{"formula": "bare Ru(0001)", "case": "reaction MoO2Cl2 → MoOCl2* + O* at a full inhibitor layer of butanethiol (bound by BuSH → C4H9S* + ½ H2; 5.7 per nm²), less one molecule per cell,, 1.57 nm² cell", "xc": "optB88-vdW//r²SCAN+rVV10", "remark": "not checked against measurements; the inhibitors move aside, over an unknown barrier; the top may be a constrained point on the way into the layer", "energy of the transition state with respect to the separated reactants [eV]": -0.54, "ΔETS = ETS(with inhibitor) − ETS(without inhibitor), best site on each surface [eV]": 1.93}
{"formula": "amorphous SiO2 with 4.1 OH per 100 Å² of surface", "case": "reaction O-H* + MoCl5 → O-MoCl4* + HCl at a full inhibitor layer of (tert-butyl)(dimethylamino)dimethylsilane (bound by SiMe2(tBu)(NMe2) + H* → SiC6H15* + C2H7N; 2.1 per nm²), 1.45 nm² of surface per supercell", "xc": "rev-vdW-DF2//r²SCAN+rVV10", "remark": "not checked against measurements; one patch of a glass that a learned potential made; the slab has a lower form", "energy of the transition state with respect to the separated reactants [eV]": 0.84, "activation energy Ea referenced to the adsorbed state [eV]": 1.50, "ΔETS = ETS(with inhibitor) − ETS(without inhibitor), best site on each surface [eV]": 1.15, "ΔE_rxn (separated reactants → adsorbed products) [eV]": 0.56, "ΔE_rxn (separated reactants → separated products) [eV]": 0.13}
{"formula": "amorphous Si3N4 surface with 4.3 NH2 nm⁻² and 4.3 NH nm⁻²", "case": "reaction [C2H3O2]* + Ru(C6H6)(chd) → [C2H3O2]Ru(C6H6)* + chd (Ru(C6H6)(chd) = (benzene)(1,3-cyclohexadiene)ruthenium) at a full inhibitor layer of acetic acid (bound by AcOH + NH2* → C2H3O2* + NH3; 4.3 per nm²), 1.16 nm² of surface per supercell", "xc": "HSE06-D3(BJ)//r²SCAN+rVV10", "remark": "not checked against measurements; from a constrained structure, not a true saddle; its edge-sharing tetrahedra may be unusually reactive; one patch of a glass that a learned potential made; the slab has a lower form; the true top may be higher", "energy of the transition state with respect to the separated reactants [eV]": 2.80, "activation energy Ea referenced to the adsorbed state [eV]": 3.65}
{"formula": "clean tungsten (110) surface", "case": "reaction RuCp2 → Ru(C5H5)* + C5H5* (RuCp2 = bis(cyclopentadienyl)ruthenium), 1.13 nm² of surface per supercell", "xc": "r²SCAN+rVV10", "remark": "this method missed its lab check on barriers; a higher saddle may lie on the way; crowded by its periodic images", "energy of the transition state with respect to the separated reactants [eV]": -3.63, "greatest barrier out of a local minimum on the reaction path [eV]": 0.54}